{"compound": "TlLaTe2", "space_group": "R3m", "system": "on the lattice of KLaTe2", "method": "DFT-HSE06", "theoretical VBM–CBM gap [eV]": 1.62}
{"compound": "Na2LiBrI2", "space_group": "Cmcm", "method": "DFT-PBEsol", "Hill-averaged shear modulus GH [GPa]": 11.22, "VRH Young's modulus [GPa]": 28.23, "highest zone-center phonon frequency of the computed cell [cm^-1]": 192.1, "νH": 0.259, "polycrystalline P-wave velocity [km/s]": 3.021, "transverse acoustic velocity vT in polycrystalline form [km/s]": 1.724}
{"compound": "Al2Se2ClBr", "space_group": "Cm", "method": "HSE06+D3", "theoretical minimum direct band gap [eV]": 4.452}
{"compound": "SrSbPO6", "space_group": "P312", "method": "optPBE-vdW", "cell volume per atom [A^3/atom]": 13.1}